Computed values

With r²SCAN+U, we obtain for tetragonal spinel MnV₂O₄ [I4₁/a, no. 88] a per-atom electron population of the occupied Mn(3d) states of 5.2, a mean energy of the filled manganese 3d states measured from the valence band edge of -3.01 eV, a per-atom electron population of the occupied V(3d) states of 3.1, a mean energy of the filled vanadium 3d states measured from the valence band edge of -2.39 eV, a per-atom electron population of the occupied O(2p) states of 5.1 and a mean energy of the filled oxygen 2p states measured from the valence band edge of -4.60 eV.
Calculations on Ba2PdAl7 [P-4m2] with r2SCAN yield a per-atom electron population of the occupied Ba(5p) states of 5.9, a normalized first moment of the occupied Ba 5p projected density of states about EF of -13.33 eV, a per-atom electron population of the occupied Pd(4d) states of 9.4, a normalized first moment of the occupied Pd 4d projected density of states about EF of -3.09 eV, a per-atom electron population of the occupied Al(3p) states of 2.4 and a normalized first moment of the occupied Al 3p projected density of states about EF of -2.69 eV.
Calculations on TlInGe2Cl8 [P-1] with r²SCAN+rVV10 yield a per-atom electron population of the occupied Ge(4s) states of 1.8, a mean energy of the filled germanium 4s states measured from the valence band edge of -5.40 eV, a per-atom electron population of the occupied Ge(4p) states of 1.6, a per-atom electron population of the occupied Cl(3p) states of 5.4 and a mean energy of the filled chlorine 3p states measured from the valence band edge of -2.08 eV.
Calculations on C₁₆H₁₄O₅ [P2₁, no. 4] with r²SCAN+rVV10 yield a per-atom electron population of the occupied C(2p) states of 2.7, a mean energy of the filled carbon 2p states measured from the valence band edge of -4.32 eV, a per-atom electron population of the occupied H(1s) states of 0.6, a mean energy of the filled hydrogen 1s states measured from the valence band edge of -5.27 eV, a per-atom electron population of the occupied O(2p) states of 4.5 and a mean energy of the filled oxygen 2p states measured from the valence band edge of -4.06 eV.
With r²SCAN+rVV10, we obtain for In3AsTe3 [Cm] a per-atom electron population of the occupied In(5s) states of 1.1, a mean energy of the filled indium 5s states measured from the valence band edge of -6.42 eV, a per-atom electron population of the occupied In(5p) states of 1.7, a per-atom electron population of the occupied As(4s) states of 1.5, a mean energy of the filled arsenic 4s states measured from the valence band edge of -11.23 eV and a per-atom electron population of the occupied As(4p) states of 3.7.
Calculations on Sr₄FeOsO₈ [Cmmm, no. 65] with r²SCAN+U yield a per-atom electron population of the occupied Fe(3d) states of 5.7, a mean energy of the filled iron 3d states measured from the valence band edge of -6.20 eV, a per-atom electron population of the occupied Os(5d) states of 5.3, a mean energy of the filled osmium 5d states measured from the valence band edge of -4.56 eV, a per-atom electron population of the occupied O(2p) states of 5.2 and a mean energy of the filled oxygen 2p states measured from the valence band edge of -3.17 eV.
With r2SCAN, we obtain for RuGa₃ [P4₂/mnm, no. 136] a per-atom electron population of the occupied Ru(4d) states of 7.5, a mean energy of the filled ruthenium 4d states measured from the valence band edge of -2.55 eV, a per-atom electron population of the occupied Ga(4s) states of 1.1, a mean energy of the filled gallium 4s states measured from the valence band edge of -6.04 eV, a per-atom electron population of the occupied Ga(4p) states of 1.8 and a mean energy of the filled gallium 4p states measured from the valence band edge of -3.44 eV.
Calculations on Sc8GaAl2 [Immm] with r2SCAN yield a per-atom electron population of the occupied Al(3p) states of 2.8 and a normalized first moment of the occupied Al 3p projected density of states about EF of -1.92 eV.
Calculations on CoRhGe [P4/nmm, no. 129] with r2SCAN yield a per-atom electron population of the occupied Co(3d) states of 7.8, a normalized first moment of the occupied Co 3d projected density of states about EF of -2.58 eV, a per-atom electron population of the occupied Rh(4d) states of 8.4, a normalized first moment of the occupied Rh 4d projected density of states about EF of -2.55 eV, a per-atom electron population of the occupied Ge(4s) states of 1.4 and a normalized first moment of the occupied Ge 4s projected density of states about EF of -9.85 eV.
Calculations on Nb4VB6 [Cmmm] with r2SCAN yield a per-atom electron population of the occupied Nb(4d) states of 4.1, a normalized first moment of the occupied Nb 4d projected density of states about EF of -3.25 eV, a per-atom electron population of the occupied V(3d) states of 3.8, a normalized first moment of the occupied V 3d projected density of states about EF of -2.83 eV, a per-atom electron population of the occupied B(2p) states of 2.5 and a normalized first moment of the occupied B 2p projected density of states about EF of -4.92 eV.
Calculations on CaCr₃(P₂O₇)₂ [P2₁/c, no. 14] with r²SCAN+U yield a per-atom electron population of the occupied Cr(3d) states of 4.4, a mean energy of the filled chromium 3d states measured from the valence band edge of -1.95 eV, a per-atom electron population of the occupied P(3p) states of 1.0, a mean energy of the filled phosphorus 3p states measured from the valence band edge of -8.04 eV, a per-atom electron population of the occupied O(2p) states of 4.9 and a mean energy of the filled oxygen 2p states measured from the valence band edge of -5.92 eV.
Calculations on CaCuO₂ [Cmcm, no. 63] with r²SCAN+U yield a per-atom electron population of the occupied Cu(3d) states of 9.2, a mean energy of the filled copper 3d states measured from the valence band edge of -3.93 eV, a per-atom electron population of the occupied O(2p) states of 5.3 and a mean energy of the filled oxygen 2p states measured from the valence band edge of -2.70 eV.
With r²SCAN+U, we obtain for LiTl2CeBr6 [P21/c] a per-atom electron population of the occupied Br(4p) states of 5.4 and a mean energy of the filled bromine 4p states measured from the valence band edge of -2.30 eV.
With r2SCAN, we obtain for La6RuRh2Pt [R3] a per-atom electron population of the occupied La(5d) states of 2.0, a normalized first moment of the occupied La 5d projected density of states about EF of -2.00 eV, a per-atom electron population of the occupied La(4f) states of 0.2, a normalized first moment of the occupied La 4f projected density of states about EF of -2.01 eV, a per-atom electron population of the occupied Ru(4d) states of 7.4 and a normalized first moment of the occupied Ru 4d projected density of states about EF of -1.92 eV.
With r2SCAN, we obtain for Y₂Ta₄Ga₃N₃ [C2/c, no. 15] a per-atom electron population of the occupied Ga(4p) states of 2.3, a normalized first moment of the occupied Ga 4p projected density of states about EF of -3.46 eV, a per-atom electron population of the occupied N(2p) states of 4.0 and a normalized first moment of the occupied N 2p projected density of states about EF of -6.20 eV.
With r2SCAN, we obtain for Ti10Sn3Bi3 [P-62m] a per-atom electron population of the occupied Ti(3d) states of 3.0, a normalized first moment of the occupied Ti 3d projected density of states about EF of -1.42 eV, a per-atom electron population of the occupied Sn(5s) states of 1.4, a normalized first moment of the occupied Sn 5s projected density of states about EF of -8.16 eV, a per-atom electron population of the occupied Sn(5p) states of 3.2 and a normalized first moment of the occupied Sn 5p projected density of states about EF of -3.05 eV.
With r²SCAN+rVV10, we obtain for Nb₅Te₈ [P312, no. 149] a per-atom electron population of the occupied Nb(4d) states of 4.4, a normalized first moment of the occupied Nb 4d projected density of states about EF of -2.35 eV, a per-atom electron population of the occupied Te(5s) states of 1.7, a normalized first moment of the occupied Te 5s projected density of states about EF of -11.65 eV, a per-atom electron population of the occupied Te(5p) states of 4.2 and a normalized first moment of the occupied Te 5p projected density of states about EF of -3.35 eV.
Calculations on FeNiRhIr [Pmm2, no. 25] with r2SCAN yield a per-atom electron population of the occupied Fe(3d) states of 6.5, a normalized first moment of the occupied Fe 3d projected density of states about EF of -3.58 eV, a per-atom electron population of the occupied Ni(3d) states of 8.7, a normalized first moment of the occupied Ni 3d projected density of states about EF of -2.24 eV, a per-atom electron population of the occupied Rh(4d) states of 8.3 and a normalized first moment of the occupied Rh 4d projected density of states about EF of -2.87 eV.
With r2SCAN, we obtain for Sc₃PtSi₃ [C2/m, no. 12] a per-atom electron population of the occupied Sc(3d) states of 1.9, a normalized first moment of the occupied Sc 3d projected density of states about EF of -2.01 eV, a per-atom electron population of the occupied Pt(5d) states of 9.0, a normalized first moment of the occupied Pt 5d projected density of states about EF of -4.45 eV, a per-atom electron population of the occupied Si(3p) states of 3.2 and a normalized first moment of the occupied Si 3p projected density of states about EF of -3.44 eV.
Calculations on Cs₂RbPtO₂ [Pnnm, no. 58] with r²SCAN+rVV10 yield a per-atom electron population of the occupied Cs(5p) states of 5.9, a mean energy of the filled cesium 5p states measured from the valence band edge of -9.76 eV, a per-atom electron population of the occupied Rb(4p) states of 6.0, a mean energy of the filled rubidium 4p states measured from the valence band edge of -12.42 eV, a per-atom electron population of the occupied Pt(5d) states of 8.6 and a mean energy of the filled platinum 5d states measured from the valence band edge of -2.66 eV.
Calculations on Fe₆CoRh [P4/mmm, no. 123] with r2SCAN yield a per-atom electron population of the occupied Fe(3d) states of 6.7, a normalized first moment of the occupied Fe 3d projected density of states about EF of -2.61 eV, a per-atom electron population of the occupied Co(3d) states of 7.8, a normalized first moment of the occupied Co 3d projected density of states about EF of -2.68 eV, a per-atom electron population of the occupied Rh(4d) states of 8.4 and a normalized first moment of the occupied Rh 4d projected density of states about EF of -3.22 eV.
Calculations on PuZrF₆ [R3̄m, no. 166] with r²SCAN+U yield a per-atom electron population of the occupied F(2p) states of 5.5 and a mean energy of the filled fluorine 2p states measured from the valence band edge of -8.34 eV.
Calculations on struvite-type TlMgPO₄·6H₂O with r²SCAN+rVV10 yield a per-atom electron population of the occupied P(3p) states of 1.1, a mean energy of the filled phosphorus 3p states measured from the valence band edge of -4.38 eV, a per-atom electron population of the occupied O(2p) states of 5.1 and a mean energy of the filled oxygen 2p states measured from the valence band edge of -3.17 eV.
Calculations on Sr₃Zn₂ [Immm, no. 71] with r2SCAN yield a per-atom electron population of the occupied Zn(3d) states of 10 and a normalized first moment of the occupied Zn 3d projected density of states about EF of -7.33 eV.
Calculations on KBe3VF9 [P-6c2] with r²SCAN+U yield a per-atom electron population of the occupied K(3p) states of 6.0, a mean energy of the filled potassium 3p states measured from the valence band edge of -14.06 eV, a per-atom electron population of the occupied V(3d) states of 3.4, a mean energy of the filled vanadium 3d states measured from the valence band edge of -0.58 eV, a per-atom electron population of the occupied F(2p) states of 5.6 and a mean energy of the filled fluorine 2p states measured from the valence band edge of -6.71 eV.
Calculations on TmCuGe [P6₃/mmc, no. 194] with r2SCAN yield a per-atom electron population of the occupied Ge(4p) states of 3.5 and a normalized first moment of the occupied Ge 4p projected density of states about EF of -2.97 eV.
Calculations on C₅H₇Cl₃O [P2₁/c, no. 14] with r²SCAN+rVV10 yield a per-atom electron population of the occupied Cl(3p) states of 5.1 and a mean energy of the filled chlorine 3p states measured from the valence band edge of -2.99 eV.
With r2SCAN, we obtain for TiMoSn [I4/mmm] a per-atom electron population of the occupied Ti(3d) states of 2.9, a normalized first moment of the occupied Ti 3d projected density of states about EF of -1.76 eV, a per-atom electron population of the occupied Mo(4d) states of 5.3, a normalized first moment of the occupied Mo 4d projected density of states about EF of -2.41 eV, a per-atom electron population of the occupied Sn(5s) states of 1.4 and a normalized first moment of the occupied Sn 5s projected density of states about EF of -7.78 eV.
With r2SCAN, we obtain for K₂Ag₂PbF₆ [C2/m, no. 12] a per-atom electron population of the occupied K(3p) states of 6.0, a mean energy of the filled potassium 3p states measured from the valence band edge of -11.60 eV, a per-atom electron population of the occupied Ag(4d) states of 9.9, a mean energy of the filled silver 4d states measured from the valence band edge of -1.42 eV, a per-atom electron population of the occupied Pb(6s) states of 1.9 and a mean energy of the filled lead 6s states measured from the valence band edge of -5.06 eV.
With r2SCAN, we obtain for MgZr6Rh5 [Immm] a per-atom electron population of the occupied Zr(4d) states of 3.0, a normalized first moment of the occupied Zr 4d projected density of states about EF of -2.55 eV, a per-atom electron population of the occupied Rh(4d) states of 8.3 and a normalized first moment of the occupied Rh 4d projected density of states about EF of -3.09 eV.
Calculations on 1T-molybdenum disulphide with r²SCAN+rVV10 yield a per-atom electron population of the occupied Mo(4d) states of 5.1, a normalized first moment of the occupied Mo 4d projected density of states about EF of -3.88 eV, a per-atom electron population of the occupied S(3p) states of 4.3 and a normalized first moment of the occupied S 3p projected density of states about EF of -4.16 eV.
Calculations on YRhPtSi₂ [I4̄m2, no. 119] with r2SCAN yield a per-atom electron population of the occupied Si(3p) states of 2.9 and a normalized first moment of the occupied Si 3p projected density of states about EF of -4.38 eV.